the gas-phase reaction ZnCl2(OH2) → ZnCl2 + H2O by a collision-limit estimate on r2SCAN-D4//PBE0-D3(BJ) (remark: not checked against measurements) → common logarithm of an upper bound on the high-pressure-limit rate constant in s⁻¹ at 200 °C 9.1, common logarithm of an upper bound on the high-pressure-limit rate constant in s⁻¹ at 300 °C 10.2, common logarithm of an upper bound on the high-pressure-limit rate constant in s⁻¹ at 400 °C 10.9
process HF + Si(OH)(NH2)2(N(SiH3)2) → SiF(OH)(NH2)2 + SiH3(NHSiH3) in the aqueous phase, in pure water, 1 M undissociated molecules, continuum solvation only by ωB97M-V/C-PCM//B3LYP-D4 (remark: checked against only a few measurements) → ΔG_rxn at 25 °C -81.8 kJ/mol
bare Ge(100), with buckled dimers (p(2×2)), Zn atom (in C2H5Zn; bonded to C, and to Ge of the surface) of reacted ZnEt2 (split into C2H5Zn (on Ge) and C2H5 (on Ge)), coverage 0.78 per nm² by r2SCAN ΔSCF on r2SCAN+rVV10 geometries (remark: its lab check passed, but had no case like this; its calibration, in a metal, may not carry over; other products may be lower) → binding energy Eb of the zinc 2p3/2 level with respect to the vacuum level of the surface without adsorbates (calibrated to one measured line) 1026.90 eV
silicon carbide (SiC) (F-43m, No. 216), C recoil, primary knock-on atom with 4 bonds to Si, given 18.8 eV of kinetic energy roughly 3° from [100], 52° from head-on with a bonded neighbor, aimed 0.2 Å wide of the C atom 4.3 Å ahead, one 184-atom simulation at 0 K by r2SCAN molecular dynamics → time to peak potential energy 60.2 fs, PKA displacement at the potential energy maximum 3.29 Å, C–C distance of closest approach in the simulation cell 1.27 Å, minimum C–Si distance reached in the cell 1.54 Å, Si–Si distance of closest approach in the simulation cell 2.33 Å
α-cristobalite SiO2(101) with 4.9 F per nm², after replacing 0.6 O per nm² by 2 F each, reaction O(surface) + F2(g) → 2 F(surface) + 1/2 O2(g), 1.63 nm² cell by HSE06//r2SCAN+rVV10 (remark: not checked against measurements) → cumulative average reaction energy up to this coverage, starting from zero -3.86 eV
fluorinated (111) surface of cubic bixbyite In2O3, 3.4 F atoms/nm², reaction In(C2H5)3* → In vacancy + In(C2H5)3(g) at a top In atom (originally bonded to 3 O and 3 F), surface area of 1.78 nm² per cell by rev-vdW-DF2//r2SCAN+rVV10 (remark: not checked against measurements; a state may be metastable) → desorption energy of the volatile etch product 1.14 eV
substitutional Cl at a lattice site 4.5 Å below the stepped Rh(211) surface by r2SCAN+rVV10 on rescaled rev-vdW-DF2 geometries (remark: the same calculation in rev-vdW-DF2 missed its lab check on pure metals; the slab may have a lower magnetic state) → E_sub (Cl from HCl(g) − ½H2(g), Rh to Rh(s)) 3.62 eV
β-Si3N4 (P63/m), Sc on Si's site by r²SCAN → d_min(Sc–N), q = 0 1.97 Å, off-centre displacement of the Sc atom at charge 0 0.14 Å, d_min(Sc–N), q = -1 1.99 Å, off-centre displacement of the Sc atom at charge -1 0.14 Å, d_min(Sc–N), q = -2 2.00 Å, off-centre displacement of the Sc atom at charge -2 0.31 Å
an isolated pair of neutral N and Ag atoms, lowest electronic state found, classical scattering by the repulsive part of the potential, N striking Ag at rest, by laboratory energy by scalar-relativistic r2SCAN (remark: not checked against measurements) → nuclear stopping cross section at 113 eV 59.7 eV Å², nuclear stopping cross section at 339 eV 107 eV Å², nuclear stopping cross section at 1130 eV 180 eV Å², nuclear stopping cross section at 3390 eV 242 eV Å²
reaction Mo((CH3)3CN)2(N(CH3)2)2* → Mo((CH3)3CN)(N(CH3)2)2* + (CH3)3CN* on Mo(110) precovered with 4.6 NH per nm², in-plane cell area 1.75 nm² by harmonic transition-state theory on optB88-vdW//rev-vdW-DF2 (remark: the same calculation in rev-vdW-DF2 missed its lab check on clean surfaces' barriers; may be too fast, as any rise to the separated fragments isn't counted) → log10 kf(200 °C) in s⁻¹ 7.2, log10 kf(300 °C) in s⁻¹ 8.4, log10 kf(400 °C) in s⁻¹ 9.2, log₁₀ of the reaction probability per gas-surface collision at 300 °C, without blocking by the layer 0.0
NH2⁻ + SiH2 fragmentation channel in DEA to gaseous SiH2(NH2) by PBE0-D3(BJ)//ωB97X-D3(BJ) (remark: not checked against measurements) → thermochemical reaction threshold ΔE(0 K) 3.03 eV
YF3(010), reaction Y* + 3 F* + 2 SiH4(g) → Y vacancy + YH2F(g) + 2 SiH3F(g) at a top Y atom (originally bonded to 8 F), 1.66 nm² cell by r2SCAN+rVV10 (remark: this method missed its lab check on which materials etch) → total reaction energy per atom removed 9.14 eV